DFT results

Task: estimate the r2SCAN result for triclinic KBa₄Nb₃S₁₂ in P1̄.
Answer: volume per atom 31.9 Å³/atom